Within PET-OMat-S (machine-learned potential), W2PtCo2Si4 in P3m1 is found to have a bulk modulus of 183 GPa.
Ca₂Hf₂S₃O₃ in Fmm2 (cell parameters taken from Ca₂Ti₂S₃O₃) was studied in PBEsol, where its average nearest-neighbour interatomic distance equals 2.175 Å and its mean distance between the hafnium site and the 2 closest atoms equals 1.955 Å.
Within MACE-MPA-0 (machine-learned potential), Rb₂Sb₂OSe₃ in P1 is found to have a bulk modulus of 10 GPa.
Within PBEsol, Cs2SnF2Br2Cl2 in Fmmm is found to have a volume of 31 A^3/atom.
Within HSE06, FeAlO4 in P21/c (on the lattice of RuAlO4) is found to have a largest on-site spin moment of 3.008 Bohr magnetons.
Within EAM (force field), Ti2Al5 in R-3m is found to have a Voigt–Reuss–Hill shear modulus of 21.94 GPa, an E_VRH of 59.64 GPa, an elastic stiffness coefficient c11 of 104.8 GPa, an elastic stiffness coefficient c12 of 58.54 GPa, an elastic stiffness coefficient c13 of 49.48 GPa and an elastic stiffness coefficient c33 of 109.2 GPa.
Hf2SnS4Se2 in P3m1 (at 2 GPa) was studied in r2SCAN+D3(BJ), where its theoretical minimum direct energy gap equals 1.581 eV.
Within HSE06, ordered Na₀.₈Li₀.₂I in R3̄m is found to have a theoretical minimum direct energy gap of 4.700 eV.
Within r2SCAN+D3(BJ), C18H16N2O4 in P-1 is found to have a longest H–X distance (X = first-shell neighbor) of 1.088 Å.
Within PBEsol, Ag₃In₂Sn₂ in I4mm ((001) plane strained biaxially by +2%) is found to have a unit-cell edge length a of 3.429 Å, a lattice constant c of 25.71 Å, a ρ of 8.687 g/cm^3, an average nearest-neighbour interatomic distance of 2.972 Å, a shortest Ag nearest-neighbour distance of 2.822 Å and a longest Ag–X distance (X = first-shell neighbor) of 3.511 Å.
Within BLYP, Ga₂B₂N₃P in R3m is found to have a theoretical energy gap of 1.1 eV.
Mo₂Re₂S₅TeSe₂ in Pm was studied in r2SCAN+D3(BJ), where its volume equals 19 A^3/atom.